Computed values

[r2SCAN+rVV10] tetragonal (P42/nmc) Hf0.75Zr0.25O2 with Ge on 6.25% of the cation sites, stress-free, one quasi-random Hf23Zr7Ge2O64 cell: effective coordination number of Ge = 4.0, average bond length of Ge = 1.793 Å, effective coordination number of Hf = 6.4, average bond length of Hf = 2.125 Å, effective coordination number of Zr = 6.7, average bond length of Zr = 2.144 Å
[r2SCAN+rVV10] Hf₀.₅Zr₀.₅O₂ in the antipolar Pbca structure, dual-substituted on the cation sublattice with 3.12% Ge and 3.12% Ti, stress-free, one quasi-random Hf15Zr15GeTiO64 cell: effective coordination number of Ge = 5.8, average bond length of Ge = 1.952 Å, effective coordination number of Hf = 6.8, average bond length of Hf = 2.133 Å, effective coordination number of Zr = 6.8, average bond length of Zr = 2.144 Å